* Fe5Ni in Cmmm: r2SCAN net magnetic moment μ 2.4 μB per atom
* rubidium trifluoromethoxide (RbCOF3) in P2_1/c, No. 14: HSE06+D3 net magnetic moment μ 0.0 μB per atom
* SrCdSnSe4 in Ama2, No. 40: r2SCAN+rVV10 net magnetic moment μ 0.0 μB per atom
* α-lead(IV) oxide: r2SCAN net magnetic moment μ 0.0 μB per atom
* CdSnGeAsP in Pm, No. 6: HSE06 net magnetic moment μ 0.0 μB per atom
* sodium tellurate dihydrate (Na2H4TeO6) in C2/c, No. 15: r2SCAN+rVV10 net magnetic moment μ 0.0 μB per atom
* LiCl in P63mc: HSE06 net magnetic moment μ 0.0 μB per atom
* Sr2O(CN2) in Ibam, No. 72: rev-vdW-DF2 net magnetic moment μ 0.0 μB per atom
* Ag2CdSiTe2Se2 in C2: r2SCAN+rVV10 net magnetic moment μ 0.0 μB per atom
* RbTl2Sn2 in I4/mmm, No. 139: r2SCAN+rVV10 net magnetic moment μ 0.0 μB per atom
* AgCuMgSiTe4 in I-4: HSE06+D3 net magnetic moment μ 0.0 μB per atom
* Cs2PtF6 in P-3m1: r2SCAN+rVV10 net magnetic moment μ 0.0 μB per atom